Computed values

[r²SCAN+SOC] FeBe3 (space group P4/mmm), -1.6% uniaxial strain along [110] (remark: not the ground state): mean density of states in a window of roughly ±0.4 eV centred on EF = 0.419 states/eV per atom, largest on-site spin moment = 1.542 μ_B, max. abs. orbital moment on a single atom = 0.025 μ_B
[DFT-PBEsol] In2Al2N3Sb (space group Pm, #6): mean density of states in a window of roughly ±0.4 eV centred on EF = 0.184 states/eV per atom, highest phonon frequency at q = 0 for the cell used in the calculation = 697.6 cm^-1
[DFT-r2SCAN] GaAlBNAs2 (space group Cm, #8): mean density of states in a window of roughly ±0.4 eV centred on EF = 0.052 states/eV per atom
[sX-LDA] TaAl2 (space group P4/mmm, #123): mean density of states in a window of roughly ±0.4 eV centred on EF = 0.547 states/eV per atom